r²SCAN predicts that RbBa2Ta3O10 (P4/mmm) has a ρ of 7.17 g/cm3, an energy relative to the most stable decomposition products of 12 meV atom⁻¹ and a cohesive energy per atom of 6.73 eV atom⁻¹. HSE predicts that InAsSe (P-1) has a calculated Eg^dir of 0.67 eV. Boltzmann equation in r2SCAN+U predicts that Mn2CrSbO6 (R3) (temperature: 300) (remark: without scattering by spins) has a r2SCAN+U direction-averaged lattice thermal conductivity κL at room temperature of 9.40 W/m-K, a r2SCAN+U BTE phonon thermal conductivity κph in the direction of poorest heat conduction at room temperature of 6.89 W/m-K and a κL,max/κL,min at room temperature from the r²SCAN+U phonon BTE of 1.54. Ziman's formula (on r2SCAN's electron-phonon coupling, with PBEsol's spin-orbit correction) gives HfCuSi2 (P4/nmm) a temperature coefficient of resistivity (TCR) due to electron-phonon scattering at room temperature of 0.394 % per K. GGA-PBEsol gives antiperovskite La3InC (wavelength: 555, thickness: 200) a yellowness (b*) of 6, a C* value in CIELAB colour space of 6, an α_sol (flat surface) of 45 %, a luminous transmittance in daylight (200 nm film) of 0.00 %, a photon-energy span of the hyperbolic band of 0.00 eV and a difference in reflectivity between polarization directions at a wavelength of 555 nm of 0 points. r2SCAN+rVV10 gives CdAl4As4Se (Cm) a formation energy per atom of -0.62 eV atom⁻¹. Boltzmann equation in r2SCAN+U gives spinel cobalt chromite (remark: without scattering by spins) a κL,max/κL,min at room temperature from the r²SCAN+U phonon BTE of 1.00, a r2SCAN+U BTE phonon thermal conductivity κph in the direction of poorest heat conduction at room temperature of 54.14 W/m-K and a r2SCAN+U direction-averaged lattice thermal conductivity κL at room temperature of 54.1 W/m-K. r²SCAN gives Ba4Ti3O10 (Fmm2) a bulk modulus K of 105 GPa. r²SCAN predicts that Hf2Te3 (R-3) has a bulk modulus K of 58 GPa. HSE predicts that Ga5P3Se3 (Cc) (carriers: electrons) has a smallest principal electron effective mass (HSE06) of 0.29 mₑ, a maximum eigenvalue of the electron effective mass tensor at the HSE06 level of 1.01 mₑ, an assured conduction-band density of states effective mass at the HSE06 level of 1.16 mₑ, a HSE06 Fermi surface complexity factor for electrons of 5, an assured n-type complexity factor calculated with the HSE06 hybrid functional of 3.9 and a minimum same-k energy spacing from the lowest conduction band to the next near the conduction band minimum in HSE06 of 0.00 eV. HSE predicts that Cu4TiS4 (I-42m) has a calculated Eg^dir of 2.79 eV, a ρ of 4.48 g/cm3 and an energy relative to the most stable decomposition products of -63 meV atom⁻¹. GGA-PBEsol gives the (111) surface of Zr3SnO8 (P-43m) a surface energy σ of 1.20 J/m^2. r2SCAN, averaged at 300 K, over all directions gives SrTi4O9 (Pmmn) a ⟨mh*⟩ of 9.00 mₑ. r²SCAN gives the (103) facet of Ca5Ag3 (I4/mcm) a surface energy σ of 0.64 J/m^2. GGA-PBEsol gives NdIr3B2 (P6/mmm) (remark: 4f moments left out) a net magnetization of 0.00 Bohr magnetons per atom. r²SCAN gives Ti5Mo3 (R-3m) a photon-energy span of the hyperbolic band of 0.00 eV, a C* value in CIELAB colour space of 2, a CIELAB L* of 78.6, a redness (a*) of 2, a yellowness (b*) of 0.0 and a smallest principal value of ħω_p of 2.99 eV. r²SCAN predicts that CsGaS2-mC16 has a total (electronic + ionic) dielectric constant of 7.8. r2SCAN, static, by perturbation theory gives GeSiS4 (I-4) a maximum co-polarised NLO coefficient d in the static limit of 24.43 pm/V and a powder-averaged static SHG coefficient of 17.88 pm/V. r²SCAN predicts that Ba2InO3Cl (P4/nmm) has a bulk modulus K of 72 GPa. r2SCAN+rVV10 predicts that Ba3In2P4 (C2/c) has a formation energy per atom of -1.02 eV atom⁻¹. r2SCAN+rVV10 gives AgI2 (C2/m) a formation energy per atom of -0.16 eV atom⁻¹. r²SCAN gives Y4ZrRh5 (P4/mmm) a photon-energy span of the hyperbolic band of 0.00 eV, a C* value in CIELAB colour space of 12, a CIELAB L* of 71, a redness (a*) of 6, a yellowness (b*) of 11 and a smallest principal value of ħω_p of 3.72 eV. AMSET without the carriers' screening of phonons (r2SCAN's bands fitted to HSE06's, with spin-orbit coupling) predicts that PbCu2O2 (C2/c) (temperature: 900, bands: hse06, carriers: holes, doping: 19) has a μp at 900 K from AMSET of 1 cm² V⁻¹ s⁻¹, a hole mobility μh at 900 K along the second-highest-mobility axis (AMSET) of 1 cm² V⁻¹ s⁻¹, a POP share of the total hole scattering rate at 900 K (pure crystal) of 94 %, a hole POP scattering rate at 900 K (undoped crystal) of 801.5 per ps, a hole mobility at p = 10¹⁹ cm⁻³ and 900 K (AMSET) of 1 cm² V⁻¹ s⁻¹ and an AMSET electrical conductivity at 900 K for a hole concentration of 10¹⁹ cm⁻³ of 1 S/cm. HSE gives Zn2SnGeP4 (I-4) a formation energy per atom of -0.27 eV atom⁻¹. r2SCAN with the gap of VASP's r2SCAN, with independent particles predicts that NaCa3IrO6 (R-3c) (gap: own, wavelength: 317, period: 100, width: 30, height: 150) has a n_film(317 nm) of 1.97 and a 317 nm k value of the film of 0.17. r²SCAN gives half-Heusler LiMgSb a formation energy per atom of -0.70 eV atom⁻¹. r²SCAN gives the (332) facet of Nb4CoSi (P4/mcc) (spin polarisation off) a surface energy σ of 2.63 J/m^2. r²SCAN predicts that Al2SiO5 (I41/amd) has a formation energy per atom of -3.20 eV atom⁻¹. In the lab, Al2SiO5 (sillimanite, Pnma) shows a formation enthalpy of -2587.8 kJ/mol (298 K). r²SCAN gives Hf2Ti2C3 (C2/m) a formation energy per atom of -0.96 eV atom⁻¹. r2SCAN+U gives Fe32O35 (P1) a net magnetization of 0.00 Bohr magnetons per atom. r2SCAN+rVV10 gives BaZnCl4 (Pbcn) a formation energy per atom of -2.23 eV atom⁻¹. r²SCAN gives L21 Ni2ZrAl a ρ of 6.95 g/cm3, an energy relative to the most stable decomposition products of 31 meV atom⁻¹, a cohesive energy per atom of 5.25 eV atom⁻¹ and a DOS at the Fermi level of 0.78 per eV per atom.